First-principles data

Formula; Space group; Theory; Remark; Energy relative to the composition-weighted average of K3YNb2O8 and Cs3YNb2O8 in their P-3m1 forms [meV per atom]
Cs2KYNb2O8; P3m1; r²SCAN; doubtful: the cell and its end members may not have kept one structure; 1.182